Calculated properties

Q: What does r²SCAN+rVV10 give for Ge2Te5 in R-3m, #166?
A: The net magnetic moment is 0.0 μB per atom.

Q: What does DFT-HSE06 give for GaNaSe2 in I4/mcm, #140?
A: The computed least direct gap is 2.78 eV and the computed band gap with spin-orbit coupling is 2.60 eV.

Task: estimate the phonons alone in r²SCAN, at 300 K result for Zr3CoSi3 in Cmcm.
Answer: mean free path of electrons at 300 K in r2SCAN 11.9 nm

Q: What does DFT-r2SCAN give for the Co2Fe3Mn3Zr4 (11-23) surface in R-3m, #166?
A: The surface energy is 2.3 J/m².

Task: estimate the DFT-r2SCAN result for LuMoN3 in C2/c.
Answer: net magnetic moment 0.0 μB per atom

Task: estimate the DFT-r2SCAN result for CaY2HfCON2 in P4/nmm.
Answer: density 6.76 g/cm³, energy above competing phases 56 meV/atom, cohesive energy 6.59 eV/atom and states at Fermi level 0.05 per eV per atom

Task: estimate the r²SCAN+rVV10 result for I3LiTh2 in I4/mmm, #139.
Answer: volume 33 Å³ per atom

Task: estimate the DFT-PBEsol result for BOs3P2Zr3 in P-62m, #189.
Answer: volume 14 Å³ per atom